Calculated properties

Q: What does transition-state theory on RPBE//r2SCAN+rVV10 give for the etch step (*N)2(*NH)SiF + H2O(g) → (*N)2SiF(OH)···*NH2 (H2O adding across the Si-N back bond (to *NH); biaxially strained by -2%) on NH2/NH-terminated β-Si3N4(0001) (6.0 NH2/nm², 6.0 NH/nm²) (1.44 nm² cell) (remark: r2SCAN+rVV10 missed its lab check on barriers)?
A: The log10(r/s⁻¹) for barrier crossing per vacant site from the gas at 1 Torr and 25 °C is -33.3, the log10(r/s⁻¹) for barrier crossing per vacant site from the gas at 1 Torr and 250 °C is -18.4, the log10(r/s⁻¹) for barrier crossing per vacant site from the gas at 1 Torr and 600 °C is -10.3 and the log10 of the rate constant in s⁻¹ for reaction from the adsorbed state at 25 °C is -25.4.

Task: estimate the HSE06 result for v_{O}-v_{O} in hafnon (hafnium silicate) (charge +1, spin 1/2, about C2v symmetry, nucleus: O with 1 Si at 1.63 Å and 2 Hf at 2.14 to 2.22 Å, 3.51 Å from the atom with the most spin, mean of 4 alike).
Answer: p-orbital spin population in the atom's PAW sphere 0.006 electrons